DFT results

Sr4Pt4Si [P42/n]
functional: r2SCAN
absorption cross section per unit volume of a small sphere in water from 400 to 700 nm: 28 μm²/μm³
absorption cross section per unit volume of a small sphere in water from 700 to 1350 nm: 7.5 μm²/μm³

MgIn4 [I4/m]
functional: r2SCAN
absorption cross section per unit volume of a small sphere in water from 400 to 700 nm: 3.4 μm²/μm³
absorption cross section per unit volume of a small sphere in water from 700 to 1350 nm: 0.90 μm²/μm³

AlNiCoSc2 [No. 44]
functional: r2SCAN
absorption cross section per unit volume of a small sphere in water from 400 to 700 nm: 15 μm²/μm³
absorption cross section per unit volume of a small sphere in water from 700 to 1350 nm: 5.4 μm²/μm³

Ba4SbAs2 [No. 122]
functional: r²SCAN+rVV10
absorption cross section per unit volume of a small sphere in water from 400 to 700 nm: 11 μm²/μm³
absorption cross section per unit volume of a small sphere in water from 700 to 1350 nm: 7.8 μm²/μm³

Ru4RhAl5 [P4/mmm]
functional: r2SCAN
absorption cross section per unit volume of a small sphere in water from 400 to 700 nm: 24 μm²/μm³
absorption cross section per unit volume of a small sphere in water from 700 to 1350 nm: 6.0 μm²/μm³

CeB2C2 [No. 127]
functional: r2SCAN
absorption cross section per unit volume of a small sphere in water from 400 to 700 nm: 18 μm²/μm³
absorption cross section per unit volume of a small sphere in water from 700 to 1350 nm: 14 μm²/μm³

AlInAu3Ca [No. 15]
functional: r2SCAN
absorption cross section per unit volume of a small sphere in water from 400 to 700 nm: 15 μm²/μm³
absorption cross section per unit volume of a small sphere in water from 700 to 1350 nm: 3.3 μm²/μm³

SnPt4La2Ge3 [No. 115]
functional: r2SCAN
absorption cross section per unit volume of a small sphere in water from 400 to 700 nm: 22 μm²/μm³
absorption cross section per unit volume of a small sphere in water from 700 to 1350 nm: 7.0 μm²/μm³

Au4MgY2La [No. 166]
functional: r2SCAN
absorption cross section per unit volume of a small sphere in water from 400 to 700 nm: 27 μm²/μm³
absorption cross section per unit volume of a small sphere in water from 700 to 1350 nm: 4.1 μm²/μm³

Mg2YLa [No. 225]
functional: r2SCAN
absorption cross section per unit volume of a small sphere in water from 400 to 700 nm: 18 μm²/μm³
absorption cross section per unit volume of a small sphere in water from 700 to 1350 nm: 5.9 μm²/μm³

SnGaY4N [No. 63]
functional: r2SCAN
absorption cross section per unit volume of a small sphere in water from 400 to 700 nm: 19 μm²/μm³
absorption cross section per unit volume of a small sphere in water from 700 to 1350 nm: 5.1 μm²/μm³

Al4Pd4La3 [No. 71]
functional: r2SCAN
absorption cross section per unit volume of a small sphere in water from 400 to 700 nm: 17 μm²/μm³
absorption cross section per unit volume of a small sphere in water from 700 to 1350 nm: 5.2 μm²/μm³

InAu4Ca [No. 63]
functional: r2SCAN
absorption cross section per unit volume of a small sphere in water from 400 to 700 nm: 23 μm²/μm³
absorption cross section per unit volume of a small sphere in water from 700 to 1350 nm: 3.5 μm²/μm³

Bi2AuSr4Sb2 [No. 12]
functional: r²SCAN+rVV10
absorption cross section per unit volume of a small sphere in water from 400 to 700 nm: 12 μm²/μm³
absorption cross section per unit volume of a small sphere in water from 700 to 1350 nm: 2.3 μm²/μm³

GdNiAl2 [Cmcm]
functional: r2SCAN
absorption cross section per unit volume of a small sphere in water from 400 to 700 nm: 17 μm²/μm³
absorption cross section per unit volume of a small sphere in water from 700 to 1350 nm: 5.3 μm²/μm³

Ga3Pt4PdY2 [No. 115]
functional: r2SCAN
absorption cross section per unit volume of a small sphere in water from 400 to 700 nm: 21 μm²/μm³
absorption cross section per unit volume of a small sphere in water from 700 to 1350 nm: 5.7 μm²/μm³

La4SiTe3 [No. 139]
functional: r²SCAN+rVV10
absorption cross section per unit volume of a small sphere in water from 400 to 700 nm: 16 μm²/μm³
absorption cross section per unit volume of a small sphere in water from 700 to 1350 nm: 14 μm²/μm³

Y3Rh4Ga2 [C2/m]
functional: r2SCAN
absorption cross section per unit volume of a small sphere in water from 400 to 700 nm: 16 μm²/μm³
absorption cross section per unit volume of a small sphere in water from 700 to 1350 nm: 5.4 μm²/μm³

BaPtCuAl5 [Imm2]
functional: r2SCAN
absorption cross section per unit volume of a small sphere in water from 400 to 700 nm: 14 μm²/μm³
absorption cross section per unit volume of a small sphere in water from 700 to 1350 nm: 5.6 μm²/μm³

La2GaAl3 [Pmm2]
functional: r2SCAN
absorption cross section per unit volume of a small sphere in water from 400 to 700 nm: 15 μm²/μm³
absorption cross section per unit volume of a small sphere in water from 700 to 1350 nm: 5.6 μm²/μm³

SnPdRh2Sc4 [No. 166]
functional: r2SCAN
absorption cross section per unit volume of a small sphere in water from 400 to 700 nm: 19 μm²/μm³
absorption cross section per unit volume of a small sphere in water from 700 to 1350 nm: 8.0 μm²/μm³

Zn3Al5 [P4/mmm]
functional: r2SCAN
absorption cross section per unit volume of a small sphere in water from 400 to 700 nm: 3.6 μm²/μm³
absorption cross section per unit volume of a small sphere in water from 700 to 1350 nm: 0.95 μm²/μm³

In2Au8Y [No. 12]
functional: r2SCAN
absorption cross section per unit volume of a small sphere in water from 400 to 700 nm: 19 μm²/μm³
absorption cross section per unit volume of a small sphere in water from 700 to 1350 nm: 2.8 μm²/μm³

TaBaSe3 [No. 194]
functional: r²SCAN+rVV10
absorption cross section per unit volume of a small sphere in water from 400 to 700 nm: 13 μm²/μm³
absorption cross section per unit volume of a small sphere in water from 700 to 1350 nm: 6.4 μm²/μm³

PdRhNb6 [No. 139]
functional: r2SCAN
absorption cross section per unit volume of a small sphere in water from 400 to 700 nm: 11 μm²/μm³
absorption cross section per unit volume of a small sphere in water from 700 to 1350 nm: 2.8 μm²/μm³

AlPd6Sc [No. 123]
functional: r2SCAN
absorption cross section per unit volume of a small sphere in water from 400 to 700 nm: 11 μm²/μm³
absorption cross section per unit volume of a small sphere in water from 700 to 1350 nm: 5.0 μm²/μm³

GaPtNb2 [No. 47]
functional: r2SCAN
absorption cross section per unit volume of a small sphere in water from 400 to 700 nm: 11 μm²/μm³
absorption cross section per unit volume of a small sphere in water from 700 to 1350 nm: 5.2 μm²/μm³

GaMgN [No. 129]
functional: r2SCAN
absorption cross section per unit volume of a small sphere in water from 400 to 700 nm: 39 μm²/μm³
absorption cross section per unit volume of a small sphere in water from 700 to 1350 nm: 1.0 μm²/μm³

La2Rh4Ge3P [P-4m2]
functional: r2SCAN
absorption cross section per unit volume of a small sphere in water from 400 to 700 nm: 19 μm²/μm³
absorption cross section per unit volume of a small sphere in water from 700 to 1350 nm: 6.3 μm²/μm³

Co4NbTi5 [No. 123]
functional: r2SCAN
absorption cross section per unit volume of a small sphere in water from 400 to 700 nm: 9.4 μm²/μm³
absorption cross section per unit volume of a small sphere in water from 700 to 1350 nm: 5.4 μm²/μm³

Ir8Fe [No. 139]
functional: r2SCAN
absorption cross section per unit volume of a small sphere in water from 400 to 700 nm: 7.2 μm²/μm³
absorption cross section per unit volume of a small sphere in water from 700 to 1350 nm: 1.9 μm²/μm³

Ta4BTe5 [C2/m]
functional: r2SCAN
absorption cross section per unit volume of a small sphere in water from 400 to 700 nm: 12 μm²/μm³
absorption cross section per unit volume of a small sphere in water from 700 to 1350 nm: 6.1 μm²/μm³